At the r2SCAN+rVV10 level, K2Y2USe6 (space group C2/m, No. 12) shows an electron effective mass m* of 20.00 m_0.

At the r2SCAN+rVV10 level, C22H4F8O2 (space group P-1) shows an electron effective mass m* of 3.40 m_0.

According to r2SCAN+rVV10, DyHBr2 (space group R3m) has an electron effective mass m* of 1.10 m_0.

At the r2SCAN+rVV10 level, C12H16O2 (space group P21/c) shows an electron effective mass m* of 3.20 m_0.

At the DFT (r2SCAN) level, Rb2SeF6 (space group P-3m1, No. 164) shows an electron effective mass m* of 2.00 m_0.

According to r2SCAN+U, Ba3Mn2IrO9 (space group R-3m, No. 166) has an electron effective mass m* of 4.40 m_0.

According to DFT (r2SCAN), Na3Sr2TcO6 (space group C2/m, No. 12) has an electron effective mass m* of 36.00 m_0.

At the r2SCAN+rVV10 level, NiGeSe3 (space group C2/m, No. 12) shows an electron effective mass m* of 0.56 m_0.

At the DFT (r2SCAN) level, LaGaOSe2 (space group Pca21) shows an electron effective mass m* of 1.50 m_0.

According to r2SCAN+U+rVV10, Cs2KVI6 (space group C2/m, No. 12) has an electron effective mass m* of 8.50 m_0.

At the r2SCAN+rVV10 level, antimony oxysulfide (space group C2/m, No. 12) shows an electron effective mass m* of 0.49 m_0.

At the r2SCAN+rVV10 level, C8H8ClN3S (space group P-1, No. 2) shows an electron effective mass m* of 2.70 m_0.